With CCSD(T)//PBE0-D3(BJ), we obtain for the gas-phase reaction TaCl4(OEt) → TaCl4(OH) + C2H4 (remark: not checked against measurements) a reaction enthalpy at 298 K of 82.7 kJ/mol.
With RPBE, we obtain for interstitial vanadium in Si₂V [No. 180] (remark: the same calculation in r2SCAN missed its lab check on diffusion in compounds; a lower path may exist) a migration barrier (in the basal plane) of 1.28 eV, an activation energy of diffusion, formation plus migration (in the basal plane, stoichiometric crystal at 300 °C) of 6.61 eV and a migration barrier counted from the lowest metastable state on its path (in the basal plane) of 1.00 eV.
Calculations on the reaction Ru(EtCp)2 → C14H17Ru* + H* (by C-H scission; Ru(EtCp)2 = bis(ethylcyclopentadienyl)ruthenium) at a full inhibitor layer of butanethiol (bound by BuSH → C4H9S* + ½ H2; 5.7 per nm²) on bare ruthenium(0001) (1.57 nm² periodic slab, gas held at 10 Pa) with transition-state theory on optB88-vdW//r2SCAN+rVV10 (remark: not checked against measurements; a structure isn't fully relaxed; from a constrained structure, not a true saddle; the final products' energy is unknown; with estimated vibrations) yield a log10 of the net rate per site in s⁻¹, ignoring competing reactions (150 °C) of -52.9, a log10 of the net rate per site in s⁻¹, ignoring competing reactions (250 °C) of -43.1 and a log10 of the net rate per site in s⁻¹, ignoring competing reactions (350 °C) of -36.4.
Calculations on the reaction O-Si(SiCl3)Cl2* + H2O → O-Si(SiCl3)Cl(OH)* + HCl (co-reactant's ligand exchange; following O-H* + Si2Cl6 → O-Si(SiCl3)Cl2* + HCl; the grafted Si is bonded to one O of the surface; SiCl3 = trichlorosilyl) on SiO₂(101) surface (α-cristobalite) bearing 4.9 OH/nm² as single silanols (slab model with a 1.63 nm² lateral cell) with rev-vdW-DF2//r2SCAN+rVV10 (remark: r2SCAN+rVV10 missed its lab check on barriers) yield an activation barrier (from the adsorbed state) of 0.54 eV, a transition-state energy (relative to the separated reactants) of -0.04 eV and a reverse barrier (from the adsorbed products) of 0.62 eV.
Calculations on SrHfO₃ with the perovskite structure (Pnma phase, (001) film biaxially strained by +1%, pseudocubic setting with a ≤ b) with PBEsol on r2SCAN+rVV10 geometries (remark: this method missed its lab check) yield an optical permittivity along a of 4.45, an optical permittivity along b of 4.45 and an optical permittivity along c of 4.41.
With rev-vdW-DF2, we obtain for the surface reaction MoBr₂* + H* → MoBr* + HBr* on the Si-terminated (112) surface of tetragonal MoSi₂ (remark: this method puts whole depositions too far uphill) a reaction energy (each species adsorbed separately) of 1.75 eV.
With CCSD(T)//ωB97X-D3(BJ), we obtain for Rh⁻ formation from gaseous Rh(N₂) by electron attachment with loss of neutral N₂ (remark: not checked against measurements; an atom's spin-orbit lowering may be too small) a thermochemical threshold energy at 0 K of -0.31 eV.
Calculations on a Zn atom (bonded to 4 O at 1.91 to 2.03 Å) in low-density a-InGaZnO₄ (ρ = 5.24 g/cm³) (sample 2, generated by quenching, no defect introduced) with HSE06 on r2SCAN geometries (remark: such values missed their lab check; a learned potential made the glass) yield a quadrupole coupling C_Q of ⁶⁷Zn of 20.2 MHz.